Ca3V2O8 in R-3c / DFT (r2SCAN) / energy above competing phases: 6 meV/atom
LuCuThS4 in P4122, neutral S vacancy / DFT (r2SCAN) / change of the net moment by a vacancy: 0.98 μB
FrGaTe2 in I4/mcm, No. 140 / r2SCAN+rVV10 / formation energy: -0.81 eV/atom
Li2BeSiC2(102) surface in I-42d, No. 122 / DFT (r2SCAN) / surface energy: 1.49 J/m2
Fe3Al4 in C2/m, No. 12 / DFT (r2SCAN) (remark: the magnetic order is undecided) / magnetic moment: 0.00 μB/atom
Mg2HfSn2Se8 in P43, No. 78 / hybrid DFT (HSE06) / calculated band gap: 1.50 eV
Eu3IrC4 in C2/m, (111) surface / r2SCAN+rVV10 / work function: 2.93 eV
PbMg2O4(001) surface in P4122, No. 91 / DFT (r2SCAN) / ionization potential: 6.16 eV
In8W7Se15S7 in P-3, No. 147 / DFT (r2SCAN) / energy of the cheapest swap of two unlike atoms: 8.77 eV
LaYI2Cl4 in C2, No. 5 / hybrid DFT (HSE06) / formation energy: -2.25 eV/atom
In2Zr8N9 in R-3m / DFT (r2SCAN) / magnetic moment: 0.00 μB/atom
NiGe7V8O32 in Fmm2, No. 42 / r2SCAN+U / formation energy: -2.14 eV/atom